DFT results

LAK ΔSCF on r2SCAN geometries gives a Zn atom (neighbours O at 1.92, 1.99 and 2.14 Å; H at 1.66 Å; nearest metal Ga at 2.94 Å; 1.66 Å from the defect) at an O vacancy holding two H (charge 0; as two H on metals; the missing O was bonded to 3 In and 1 Zn; nearest metals Zn at 1.9 Å, In at 2.2 Å, In at 2.2 Å, In at 2.3 Å and Ga at 3.1 Å) in amorphous InGaZnO$_{4}$ quenched at 3 K/ps (remark: not checked against measurements; a learned potential made the glass) a ΔE$_{B}$(Zn 2p) with respect to the pristine-film Zn average of 0.18 eV.